DFT results

V2Cu3Zn in P4/mmm was studied in HSE06, where its DOS near E$_{F}$ (about ±0.2 eV) equals 0.590 states/eV per atom.
Within r2SCAN, CuIr$_{2}$Rh$_{2}$ in #8 (5 GPa) is found to have a DOS near E$_{F}$ (about ±0.2 eV) of 0.916 states/eV per atom.
Hf2V3Pt in R-3m was studied in WC, where its DOS near E$_{F}$ (about ±0.2 eV) equals 0.837 states/eV per atom.
Within PBEsol+SOC, F$_{2}$Fe$_{2}$OPb$_{2}$S$_{2}$ in #139 is found to have a DOS near E$_{F}$ (about ±0.2 eV) of 0.452 states/eV per atom, a maximum spin magnetic moment on a single atom of 3.329 μB and a maximum absolute m$_{orb}$ over all atomic sites of 0.052 μB.
Within TM, Ge$_{3}$Sn in #156 (remark: doubtful: the cell isn't fully relaxed) is found to have a DOS near E$_{F}$ (about ±0.2 eV) of 0.076 states/eV per atom.
PdCu in R-3m (on the lattice of PdAg) was studied in HSE06, where its DOS near E$_{F}$ (about ±0.2 eV) equals 0.380 states/eV per atom and its mean Fermi velocity ⟨v$_{F}$⟩ equals 7.699 10⁵ m/s.
Within WC, AsGa$_{3}$InN$_{3}$ in #156 (in the InAl$_{3}$N$_{3}$As lattice) is found to have a DOS near E$_{F}$ (about ±0.2 eV) of 0.108 states/eV per atom.
TaCoAl5 in P4/mmm was studied in r2SCAN+SOC, where its DOS near E$_{F}$ (about ±0.2 eV) equals 0.440 states/eV per atom.
Within r2SCAN, Ir$_{3}$Mg$_{2}$Sb in #164 (remark: doubtful: the average over energy may be far from the value at the Fermi level itself, and can even change the other way) is found to have a DOS near E$_{F}$ (about ±0.2 eV) of 0.454 states/eV per atom.
Within SCAN, MoSiC2 in P63mc is found to have a DOS near E$_{F}$ (about ±0.2 eV) of 0.314 states/eV per atom.
Within LDA (VWN), Cu$_{3}$GeMg$_{3}$ in #166 is found to have a DOS near E$_{F}$ (about ±0.2 eV) of 0.335 states/eV per atom.
MoW$_{3}$ in #71 (biaxially strained by +2% in the (010) plane, cell otherwise fixed) was studied in SCAN+rVV10, where its DOS near E$_{F}$ (about ±0.2 eV) equals 0.456 states/eV per atom, its mean Fermi velocity ⟨v$_{F}$⟩ equals 7.542 10⁵ m/s, its elastic strain energy equals 25.38 meV/atom and its average in-plane stress (tensile positive) equals 13.11 GPa.
Al$_{2}$RhTi in #123 was studied in PBEsol, where its DOS near E$_{F}$ (about ±0.2 eV) equals 0.677 states/eV per atom, its mean Fermi velocity ⟨v$_{F}$⟩ equals 3.349 10⁵ m/s, its G$_{VRH}$ equals 81.43 GPa, its Young's modulus (Voigt–Reuss–Hill average) equals 206.9 GPa, its elastic constant C$_{11}$ equals 260.1 GPa and its elastic constant C$_{12}$ equals 82.23 GPa.
cubic perovskite CaNbO$_{3}$ was studied in LDA (VWN), where its DOS near E$_{F}$ (about ±0.2 eV) equals 0.235 states/eV per atom.
Within PBEsol, BiNbTiV in #139 is found to have a DOS near E$_{F}$ (about ±0.2 eV) of 0.752 states/eV per atom.
PtRhTi$_{2}$Zn$_{2}$ in #187 was studied in rev-vdW-DF2, where its DOS near E$_{F}$ (about ±0.2 eV) equals 0.879 states/eV per atom.
MgNi$_{2}$Ti in #225 was studied in LDA (VWN), where its DOS near E$_{F}$ (about ±0.2 eV) equals 0.822 states/eV per atom and its mean Fermi velocity ⟨v$_{F}$⟩ equals 3.801 10⁵ m/s.
AuCs$_{2}$F$_{6}$K in #225 (in the Cs$_{2}$KCuF$_{6}$ lattice) was studied in rev-vdW-DF2 (remark: doubtful: a missing or small moment may come from starting with too little spin, or none), where its DOS near E$_{F}$ (about ±0.2 eV) equals 0.993 states/eV per atom.
Within r2SCAN+rVV10, Mn3Zn2Al in Cmmm is found to have a DOS near E$_{F}$ (about ±0.2 eV) of 0.525 states/eV per atom, a near-E$_{F}$ spin polarization of -45.15 % and a maximum spin magnetic moment on a single atom of 3.425 μB.
CaO$_{3}$W in #167 was studied in r2SCAN, where its DOS near E$_{F}$ (about ±0.2 eV) equals 0.430 states/eV per atom.
Within HSE06, FeIr$_{2}$Mo in #119 is found to have a DOS near E$_{F}$ (about ±0.2 eV) of 0.544 states/eV per atom and a mean Fermi velocity ⟨v$_{F}$⟩ of 4.649 10⁵ m/s.
B$_{6}$V$_{2}$W in #166 was studied in rSCAN, where its DOS near E$_{F}$ (about ±0.2 eV) equals 0.425 states/eV per atom.
AgAl$_{4}$CoNi$_{2}$ in #123 was studied in HISS+SOC (remark: doubtful: the run may have ended in a false, metastable or unconverged electronic or spin state), where its DOS near E$_{F}$ (about ±0.2 eV) equals 0.321 states/eV per atom.
Within HSE06, Y6AlSnC2 in Fm-3m is found to have a DOS near E$_{F}$ (about ±0.2 eV) of 0.251 states/eV per atom, a G$_{VRH}$ of 72.66 GPa, a Young's modulus (Voigt–Reuss–Hill average) of 170.4 GPa, an elastic constant C$_{11}$ of 194.4 GPa, an elastic constant C$_{12}$ of 32.84 GPa and an elastic constant C$_{44}$ of 67.71 GPa.
GeRu$_{3}$Si$_{3}$Zr$_{2}$ in #38 (in the Zr$_{2}$Ru$_{3}$PdSi$_{3}$ lattice) was studied in r2SCAN, where its DOS near E$_{F}$ (about ±0.2 eV) equals 0.443 states/eV per atom.
Within MN15-L, delta′-NbN in P63/mmc (+0.75% uniaxial strain along [1-100]) is found to have a DOS near E$_{F}$ (about ±0.2 eV) of 0.187 states/eV per atom and a mean Fermi velocity ⟨v$_{F}$⟩ of 4.725 10⁵ m/s.
MgHf2Pd3 in P4/mmm was studied in LDA+SOC, where its DOS near E$_{F}$ (about ±0.2 eV) equals 0.738 states/eV per atom.
Within r2SCAN+D3(BJ)-ATM, InLaOY$_{2}$ in #123 (in the Y$_{2}$ScInO lattice) is found to have a DOS near E$_{F}$ (about ±0.2 eV) of 0.469 states/eV per atom.
Within HISS, Mo$_{3}$Nb$_{4}$Ru in #123 is found to have a DOS near E$_{F}$ (about ±0.2 eV) of 0.401 states/eV per atom.
CHf$_{3}$O$_{2}$ in #71 (in the Hf$_{3}$CN$_{2}$ lattice) was studied in OFR2, where its DOS near E$_{F}$ (about ±0.2 eV) equals 0.325 states/eV per atom.
Within HSE06, InSnSb in P3m1 (-0.75% uniaxial strain along [0001]) is found to have a DOS near E$_{F}$ (about ±0.2 eV) of 0.311 states/eV per atom.
Within LAK, C$_{2}$Ge$_{3}$PbSi$_{4}$ in #44 is found to have a DOS near E$_{F}$ (about ±0.2 eV) of 0.122 states/eV per atom.